Calculated properties

formula & symmetry & case & method & remark & formation energy from the elements [eV/atom] \\
\hline
Al₃Cu₂CoTiScLi & Pm & - & hybrid DFT (HSE06) & - & -0.3 \\
Cu₃Mg₅ & Cmmm & - & DFT (LDA) & doubtful: it includes the strain energy of another functional's geometry & 0.0 \\
Cd4Zn3S6Se & R3m & - & DFT (r2SCAN) & - & -0.8 \\
MgHf3N & Pm-3m & - & WC & - & -0.7 \\
Al₂CaP₂ & R3̄m & - & RPA@r2SCAN & - & -0.9 \\
Ge₂Ga₂S₅ & P3̄m1 & - & rev-vdW-DF2 & - & -0.5 \\
Al6AsN5 & Cm & - & SCAN & doubtful: it includes the strain energy of another functional's geometry & -1.3 \\
Y₄N₂STeSe & P1̄ & P1̄ chemical order, 80% hetero-pairs & vdW-DF3-opt2 & doubtful: it includes the strain energy of another functional's geometry & -1.9 \\
Al₃Ga₂InAs₆ & P3m1 & - & rSCAN & - & -0.5 \\
KPtF3 & Pm-3m & - & DFT-PBEsol & - & -1.5 \\
CuUAs₂ & P4/nmm & - & hybrid DFT (HSE06) & doubtful: it includes the strain energy of another functional's geometry & -0.8 \\
Sn₄ZnPt₂ & R3̄m & - & OFR2 & - & -0.4 \\
ordered Ba₀.₅Sr₀.₅O & P3̄m1 & - & DFT (LDA) & doubtful: it includes the strain energy of another functional's geometry & -2.9 \\
V₆Fe₇ & R3̄m & - & DFT (r2SCAN) & doubtful: it includes the strain energy of another functional's geometry & 0.1 \\
Y3TiCo8 & R3m & - & DFT (r2SCAN) & doubtful & -0.1 \\
NbTe₂ & P6₃/mmc & - & r2SCAN+rVV10 & - & -0.5 \\